Simulation summary

H interstitial near the interface between Al2O3 and In-terminated InAs(001), 0.1 Å into the amorphous Al2O3 from interface 2, the lower cation-terminated (001) face of InAs against Al2O3, bonded to 1 O at charge +1, bonded to 1 O at charge -1; r²SCAN (remark: one site in one model; shallow levels aren't counted; includes a wider rearrangement of the stack); stable charge across the gap of InAs: 1 e